| Formula | Symmetry | Case | Method | Remark | Result | measured |
|---|---|---|---|---|---|---|
| PtPdF6 | #148 | (11-20) surface, 10.5 Å thin film | PBE | - | E_vac − E_CBM 7.85 eV | - |
| Ti4Si3Ge | #10 | - | PBEsol | - | lattice parameter along the a axis 4.281 Å; b 3.614 Å; lattice parameter c 7.539 Å | - |
| Ni2GeSi | Pmn21 | (010) surface, 5.3 Å film | LDA | doubtful: it includes the strain energy of another functional's geometry | surface energy σ 2.14 J/m2 | - |
| ZrTiS3Se | P3m1 | Cl substituting for S (site 2 of 3), 1 in 12 | r2SCAN | doubtful: it includes the strain energy of another functional's geometry | ΔE_sub -0.36 eV | - |
| CdMg3 | #194 | - | PBE | - | average volume per atom 21.8 Å3/atom | - |
| Al9NbTi2 | #12 | - | r2SCAN | - | DOS near E_F (about ±0.4 eV) 0.328 states/eV per atom | - |
| orthorhombic MgGeN2 | #33 | neutral vacancy on the nitrogen sublattice (VN) (site 2 of 2), 32-atom supercell | LDA | - | total spin magnetic moment of the cell 1 μ_B; largest on-site spin moment 0.305 μ_B | - |
| MgSb2 | #11 | (001) surface, 8.4 Å thin film | PET-MAD-S 1.6 (machine-learned potential) | - | surface energy σ 0.13 J/m2 | - |
| ThCr2Si2-type Ni2LaAs2 | - | (101) surface, 7.6 Å thin film | r2SCAN | - | DOS near E_F (about ±0.2 eV) 0.766 states/eV per atom | - |
| ZrSiC2 | P3m1 | - | HSE06 | - | theoretical width of the largest electronic gap close to E_F 1.527 eV; theoretical highest occupied to lowest unoccupied eigenvalue gap 1.527 eV | - |
| vulcanite (CuTe) | Pmmn | sheet, 2 layers | PBE+D3(BJ) | - | DOS near E_F (about ±0.2 eV) 0.341 states/eV per atom | - |
| MoNbN2 | #187 | (11-20) surface, 8.9 Å thin film | AM05 | - | DOS near E_F (about ±0.2 eV) 0.436 states/eV per atom | - |
| zinc-blende BiIn | - | - | AM05 | doubtful | DOS near E_F (about ±0.2 eV) 0.088 states/eV per atom | - |
| Pb4Se3Te | R-3m | neutral Se vacancy (site 2 of 2), 32-atom cell | PBEsol | - | average outward relaxation of the first-neighbor shell around the defect -0.064 Å; largest host-atom relaxation distance 0.137 Å | - |
| TiVO4 | P-421m | - | MACE-MPA-0 (machine-learned potential) | - | C44 88.76 GPa; VRH Poisson's ratio 0.306; longitudinal wave velocity of the polycrystalline aggregate 8.525 km s⁻¹; S-wave velocity of the polycrystalline material 4.510 km s⁻¹; Debye temperature from elastic constants 684.5 K | - |
| AlGaIn2Sb2As2 | #25 | - | PBEsol | doubtful | G_H 26.90 GPa; Hill-averaged Young's modulus 69.14 GPa; VRH Poisson's ratio 0.285; H_V (empirical estimate) 4.062 GPa; longitudinal wave velocity of the polycrystalline aggregate 4.130 km s⁻¹; S-wave velocity of the polycrystalline material 2.265 km s⁻¹ | - |
| Mg4SiGe | #166 | biaxial ε_∥ = +1.6% in (0001) ∥ {111}_cubic | PBE | - | lattice parameter along the a axis 4.590 Å; lattice parameter c 21.96 Å | - |
| PbSnSi4Ge6 | #6 | - | PBE | - | DOS near E_F (about ±0.4 eV) 0.063 states/eV per atom | - |
| SnGeSi2O8 | #1 | - | PBE | - | average electron effective mass 0.68 m_0 | - |
| L12 Pd3Sc | - | aluminum incorporated on the palladium sublattice (AlPd), site fraction 1/24 | PBEsol | doubtful | ΔE_sub -1.51 eV | - |
| Hg2AsI | R3m | - | PBEsol+D3 | - | DOS near E_F (about ±0.4 eV) 0.108 states/eV per atom | - |
| Cu3Au-type Ni3Pt | - | - | PBE | - | net spin moment 0.61 μB/atom | saturation moment per atom = 0.38 μB (Cu3Au type (L1_2), ordered, annealed, ordered; extrapolated to 0 K) |
| C15 Rh2Sr | - | neutral vacancy on the strontium sublattice (VSr), 24-atom supercell | r2SCAN | - | DOS near E_F (about ±0.4 eV) 1.128 states/eV per atom | - |
| NbYSi4 | #38 | neutral vacancy on the yttrium sublattice (VY), 30-atom supercell, referenced to the pure elements | PBEsol | - | formation energy 4.03 eV | - |
| Zr3N4 | #141 | neutral vacancy on the nitrogen sublattice (VN), 28-atom simulation cell, N-rich chemical potentials | r2SCAN | - | formation energy 3.67 eV | - |
| TiZrBa2O6 | #225 | tantalum incorporated on the zirconium sublattice (TaZr), site fraction 1/4 | PBE | doubtful | total spin magnetic moment of the cell 0.330 μ_B; largest on-site spin moment 0.116 μ_B | - |
| Sb2SeTe2 | #160 | nanosheet, N = 2 layers | LDA | - | average electron effective mass 0.09 m_0 | - |
| BN | #187 | nanosheet, N = 3 layers | non-SCC DFTB+LJ (tight binding) | - | hole conductivity effective mass (directional harmonic mean) 0.653 m_0 | - |
| PbCd4S5 | C2/m | - | PBE0@PBE | - | theoretical direct band gap 3.024 eV | - |
| WZnO4 | #13 | (001) surface, 7.4 Å thin film | optB88-vdW | doubtful: it includes the strain energy of another functional's geometry | surface energy σ 1.28 J/m2 | - |
| Al5Rh4Ir | #83 | tin incorporated on the aluminum sublattice (SnAl) (next to 8 Rh), site fraction 1/15 | PBEsol | doubtful | DOS near E_F (about ±0.4 eV) 0.350 states/eV per atom | - |
| Ga2Ca | #194 | (11-20) surface, 6.8 Å thin film | PBE | doubtful | DOS near E_F (about ±0.2 eV) 0.413 states/eV per atom | - |